the (10-10) AsIn3P2 surface [P6_3mc, No. 186] (3.6 Å thick layer) was studied in HSE06 hybrid DFT, where its E_vac − E_CBM equals 3.3 eV.

Within vdW-DF2, the (001) surface of SrV2O6 [C2/c] (5.6 Å film) is found to have an E_vac − E_CBM of 5.8 eV.

The (10-10) surface of LiInSe2 [R-3m] (6.7 Å film) was studied in HSEsol, where its E_vac − E_CBM equals 4.4 eV.

Within DFT (PBEsol), the (100) Pb3SeSn2Te4 surface [Imm2, No. 44] (8.9 Å thick layer) is found to have an E_vac − E_CBM of 4.0 eV.

Within vdW-DF2, a sheet of InSiTe3 [P-31m] (2 layers) is found to have an E_vac − E_CBM of 5.3 eV.

the (110) BCuO2 surface [I-42d, No. 122] (9.1 Å thick layer) was studied in DFT (PBEsol), where its E_vac − E_CBM equals 3.8 eV.

The (010) surface of Cu2CdGeS3Te [Cm] (4.0 Å film) was studied in HISS+SOC, where its E_vac − E_CBM equals 3.8 eV.

Within rev-vdW-DF2, S_O in a sheet of nickel(IV) oxide (NiO2) (substitution level 1/24) (remark: doubtful) is found to have an E_vac − E_CBM of 6.7 eV.

A two-dimensional crystal of CF2Sc2 [R-3m, No. 166] (3-layer-thick film) was studied in vdW-DF2, where its E_vac − E_CBM equals 4.2 eV.

the (100) Ag2Ba2CoO2Se2 surface [I4/mmm, No. 139] (4.0 Å thick layer) was studied in r2SCAN meta-GGA, where its E_vac − E_CBM equals 2.2 eV.

Within SCAN+rVV10, the (010) surface of BeCdSe2 (beryllium cadmium selenide) [Pmc2_1, No. 26] (20.9 Å thick layer) is found to have an E_vac − E_CBM of 3.6 eV.

the (100) AlAs3B2 surface [I-4m2, No. 119] (3.5 Å thick layer) was studied in rSCAN, where its E_vac − E_CBM equals 4.0 eV.

Within r2SCAN meta-GGA, the (010) surface of Cu2HfS3 (copper hafnium sulfide) [P2_1/m, No. 11] (3.6 Å thick layer) is found to have an E_vac − E_CBM of 4.1 eV.

Within r²SCAN+D3(BJ), the (100) GeO4Sn surface [I4_1md, No. 109] (9.8 Å thick layer) (remark: doubtful: the cell isn't fully relaxed) is found to have an E_vac − E_CBM of 6.1 eV.

A two-dimensional crystal of HfZrTiS6 (hafnium zirconium titanium sulfide) [Cm, No. 8] (2-layer-thick film) was studied in HSE06+D3, where its E_vac − E_CBM equals 5.3 eV.

Within r2SCAN meta-GGA, the (110) surface of WAlO4 (tungsten aluminum oxide) [C2/m, No. 12] (4.8 Å thick layer) is found to have an E_vac − E_CBM of 3.8 eV.

Within LAK, the (10-10) surface of Mg3N2 [P63/mmc] (12.0 Å film) is found to have an E_vac − E_CBM of 2.9 eV.

The (010) surface of YMoN3 (yttrium molybdenum nitride) [Ama2, No. 40] (14.4 Å thick layer) was studied in DFT (PBEsol), where its E_vac − E_CBM equals 3.7 eV.

The (11-20) surface of LaAlWO6 (lanthanum aluminum tungsten oxide) [P312, No. 149] (10.1 Å thick layer) was studied in HISS+SOC, where its E_vac − E_CBM equals 3.6 eV.

the (11-20) In4NP3 surface [P3m1, No. 156] (10.0 Å thick layer) was studied in HSE06 hybrid DFT, where its E_vac − E_CBM equals 4.3 eV.

Within DFT (PBEsol), the (100) Al6As5P surface [C2, No. 5] (17.9 Å thick layer) is found to have an E_vac − E_CBM of 4.5 eV.

Within HSE06 hybrid DFT, the (010) surface of ZnBi2O4 [C2/m] (3.4 Å film) is found to have an E_vac − E_CBM of 3.2 eV.

The (110) surface of calcium pyrovanadate (Ca2V2O7) [C2/m, No. 12] (11.2 Å thick layer) was studied in r2SCAN meta-GGA, where its E_vac − E_CBM equals 3.4 eV.

Within HISS+SOC, the (010) Ge5S2Se2Te surface [Cm, No. 8] (5.9 Å thick layer) is found to have an E_vac − E_CBM of 4.1 eV.